DFT results

GdOs2Si2 in I4/mmm by HSE06 (remark: doubtful: it includes the strain energy of another functional's geometry) -> formation energy -0.78 eV atom⁻¹
Sc<sub>2</sub>HfRh<sub>9</sub> in P4/mmm by PBEsol -> density of states N(E) averaged over approximately E<sub>F</sub> ± 0.4 eV 0.936 states/eV per atom